Simulation summary

When MgAu₃ (I4/mmm, tetragonal) is calculated with PBEsol, the density of states within about 0.2 eV of the Fermi level is 0.299 states/eV per atom, the mean Fermi velocity is 11.19 10⁵ m/s, the Drude plasma energy (mean over directions) is 7.779 eV, the Drude plasma energy (in the basal plane) is 7.458 eV, the Drude plasma energy (along c) is 8.385 eV and the resistivity times mean free path, ρλ (mean over directions) is 9.548 10⁻¹⁶ Ω m².
When Ba₂Mn₄PbGe₃ (Amm2, orthorhombic) is calculated with PBEsol (remark: without LO-TO splitting), the highest zone-center phonon is 283 cm-1.
When AgGa₃As₂Se₂ (P4̄m2, tetragonal) (-1.2% biaxial strain in the (110) plane) is calculated with CAM-B3LYP, the calculated smallest direct gap is 3.268 eV, the energy relative to the unstrained cell is 2.166 meV/atom and the mean in-plane stress, positive in tension is -1.213 GPa.
We ran HSE03 on Ba₃Ca (I4/mmm, tetragonal) (on the lattice of Ba3Sr) and found that its calculated band gap is 0.00 eV.
When ScNi2P2 (P-3m1) is calculated with M06-SX, the calculated band gap is 0.00 eV.
When KBaSeCl (P4/mmm, tetragonal) is calculated with PBEsol, the static dielectric constant is 9.8.
We ran MACE-MPA-0+D3(BJ) (machine-learned potential) on Y₂PdZnO₆ (R3̄, rhombohedral) and found that its volume is 11.8 Å³/atom.
When Hg4Zn3Se2Te5 (R3m) is calculated with Stillinger-Weber (force field), the shear modulus (Hill average) is 17.61 GPa, the Young's modulus (Hill average) is 47.19 GPa, the elastic constant C11 is 72.12 GPa, the elastic constant C12 is 36.85 GPa, the elastic constant C13 is 35.95 GPa and the elastic constant C33 is 81.63 GPa.
When AgCu₄Sn (F4̄3m, cubic) is calculated with MVS, the density of states within about 0.2 eV of the Fermi level is 0.376 states/eV per atom.
We ran r2SCAN on LiNbO3 (P4mm) and found that its median energy of the optical transitions is 6.922 eV.
We ran HSE06 on Ru5Ge2Si3 (P4/mmm) and found that its calculated band gap is 0.00 eV.
We ran PET-OMAD-S (machine-learned potential) on La₄Pt₂Zn₃Ag₃ (Fmm2, orthorhombic) (remark: doubtful: it relaxed to a cell whose proportions differ from the given one's by over 8%) and found that its lowest optical phonon at the zone centre (negative if imaginary) is -41.24 cm⁻¹.
When Nb2S (P4/nmm) (+3% uniaxial strain along [110], other dimensions held) is calculated with HSE06+D3(BJ) (remark: without LO-TO splitting), the highest zone-center phonon is 337 cm-1.
We ran r2SCAN on VSnO₄ (I4₁md, tetragonal) and found that its magnetic moment is 0.17 μB/atom.
When Ca4SeTe3 (Cmmm) is calculated with r2SCAN, the lattice constant a is 8.890 Å, the lattice constant b is 12.56 Å, the lattice constant c is 4.440 Å, the density is 4.167 g/cm³ and the mean distance to the nearest neighbour is 3.106 Å.
When Pt₂SSe₃ (Cm, monoclinic) (at 6 GPa) is calculated with HSE06+D3(BJ), the volume is 17.2 Å³/atom.
We ran HSE06 on RuPtCuAl₃ (Amm2, orthorhombic) and found that its calculated band gap is 0.00 eV.
We ran r2SCAN on Au2AgGa (P4/mmm) (on the lattice of Pd2AgGa) and found that its density of states within about 0.2 eV of the Fermi level is 0.246 states/eV per atom, its mean Fermi velocity is 11.19 10⁵ m/s, its Drude plasma energy (mean over directions) is 8.900 eV, its Drude plasma energy (in the basal plane) is 9.056 eV, its Drude plasma energy (along c) is 8.578 eV and its resistivity times mean free path, ρλ (mean over directions) is 8.627 10⁻¹⁶ Ω m².
We ran LDA on Mg₅ZnTe₃Se₃ (R3, rhombohedral) and found that its formation energy is -0.91 eV/atom.
When Sc₂GaAlN₄ (P4/mmm, tetragonal) is calculated with HLE17, the calculated band gap is 0.77 eV.
When CrMo2Ir6Zn3 (Cmmm) is calculated with PBEsol, the bulk modulus is 267 GPa.
We ran vdW-DF3-opt1 on W₂V₂Ge₃Si₅ (P4mm, tetragonal) and found that its formation energy is -0.23 eV/atom.
We ran PBEsol+DMFT on 3R-NbSe₂ (R3m, rhombohedral) (-1% biaxial strain in the (0001) plane) and found that its largest lasting moment of a d shell in the paramagnet is 0.258 μB, its largest instantaneous moment of a d shell is 1.711 μB and its mass enhancement of the quasiparticles is 1.185.
When Fe₂C (I4/mcm, tetragonal) is calculated with r2SCAN, the magnetic moment is 1.48 μB/atom. As measured, Fe2C (ε) has a saturation moment per atom of 1.15 μB.